Calculated properties

## LaMnC [P4/nmm]
r²SCAN+rVV10 results
degree of spin polarization of the current: -23 %
r.m.s. velocity on the Fermi surface: 3.18 10⁵ m/s
ħω_p (minimum over directions): 2.42 eV
resistivity–mean free path product: 16.4 10⁻¹⁶ Ω m²
ρ × λ (best axis): 13.8 10⁻¹⁶ Ω m²
highest ρλ among the transport axes: 26.7 10⁻¹⁶ Ω m²